Calculated properties

SiGeO₄ in I-4m2 | rigid-ion Morse (force field) | energy of mixing from SiO2 and GeO2 in the Fd-3m structure: 6.341 meV/atom